Computed values

crystal  system  functional  remark  result
Ge(111), with one H on each top Ge atom  etch step (*Ge)SiHF2 + HF(g) → *GeH + SiHF3(g) (HF breaking the last Si-Ge back bond), 1.25 nm² cell  r2SCAN+rVV10  its k-points omit Γ, so the gap may be too wide  vacuum-referenced highest occupied eigenvalue of the slab prior to the step -4.89 eV; lowest unoccupied orbital energy of the initial slab on the absolute vacuum scale -3.41 eV; vacuum-referenced energy of the slab's highest occupied state after reaction and desorption of any volatile product -4.69 eV
α-cristobalite SiO2(101) with 4.9 NH2 per nm²  reaction N-H* + SiCl4 → N-SiCl3* + HCl (first ligand exchange), 1.63 nm² cell  r2SCAN+rVV10  the surface is metastable, as it has a lower form  position of the slab's highest filled level on the vacuum scale prior to the reaction step -5.93 eV; position of the initial slab's lowest empty electronic state relative to E_vac -0.50 eV; E_HOMO − E_vac of the slab after the reaction step with any gaseous product removed -6.29 eV; slab LUMO energy relative to vacuum after the reaction step (any gaseous product removed) -0.99 eV
a-HfO₂ with a surface OH coverage of 6.7 per nm²  full inhibitor layer of HCOOH (bound by HCOOH + OH* → CHO2* + H2O), lateral cell area 1.19 nm², 6.7 molecules per square nanometre  r2SCAN+rVV10  one patch of a glass that a learned potential made  slab HOMO energy vs. vacuum -5.99 eV; lowest unoccupied level of the slab relative to vacuum -2.49 eV
β-Si3N4(0001) with 6.0 NH2 and 6.0 NH per nm²  etch step (*N)2(*NH)Si(SH) + H2O(g) → (*N)2(*NH)Si(OH) + H2S(g) (H2O replacing SH), 1.50 nm² cell  r2SCAN+rVV10  -  vacuum-referenced energy of the slab's highest occupied state after reaction and desorption of any volatile product -4.48 eV; lowest unoccupied energy level of the slab relative to vacuum after the reaction step and removal of any gaseous product -0.58 eV; outward surface dipole change per cell from before to after the step, with any gas-phase product removed 0.05 e Å
Si(100)-(2×1) with Cl-Si-Si-Cl surface dimers (one Cl per dimer atom)  inhibitor layer of butanethiol (bound by BuSH + Cl* → C4H9S* + HCl), lateral cell area 1.18 nm², 0.8 molecules per square nanometre  r2SCAN+rVV10  this layer may not form  slab HOMO energy vs. vacuum -5.73 eV; lowest unoccupied level of the slab relative to vacuum -4.23 eV
H-covered AlN(0001)  neutral Ga atom on Al's site, H on three top atoms in four, 1.00 nm² cell  r2SCAN+rVV10  its k-points omit Γ, so the gap may be too wide  highest occupied level of the slab (with Ga in the top atomic layer (a covered site), relative to vacuum) -8.06 eV; lowest unoccupied level of the slab (with Ga in the top atomic layer (a covered site), relative to vacuum) -3.99 eV; highest occupied level of the slab (with Ga in the top atomic layer (a threefold site), relative to vacuum) -8.14 eV; lowest unoccupied level of the slab (with Ga in the top atomic layer (a threefold site), relative to vacuum) -4.58 eV
fluorinated α-Al₂O₃ (0001) surface with an F coverage of 15.3 nm⁻²  lateral cell area of 1.37 nm²  r2SCAN+rVV10  -  highest occupied state of the slab relative to the vacuum level -9.32 eV; LUMO energy of the slab with respect to the vacuum level -1.61 eV
2×1-reconstructed Si₀.₅Ge₀.₅(100) surface, one H per dimer atom, after 0.8 H per square nanometre are replaced by Br  lateral cell area of 1.23 nm²  HSE06//r2SCAN+rVV10  one random arrangement of the alloy; r2SCAN+rVV10 missed its lab check on level shifts  highest occupied state of the slab relative to the vacuum level -5.45 eV; LUMO energy of the slab with respect to the vacuum level -3.62 eV
F/H-terminated AlN(101̄0) (one F per surface Al, one H per surface N)  etch step *Al + *NH + HCl(g) + H2O(g) → *Al-Cl + *NH-H + H2O(g) (HCl splitting its H-Cl bond over Al and NH, with H2O as the proton's relay), periodic slab with a lateral area of 0.93 nm²  r2SCAN+rVV10  -  vacuum-referenced energy of the slab's highest occupied state after reaction and desorption of any volatile product -8.75 eV; lowest unoccupied energy level of the slab relative to vacuum after the reaction step and removal of any gaseous product -3.49 eV; outward surface dipole change per cell from before to after the step, with any gas-phase product removed -0.10 e Å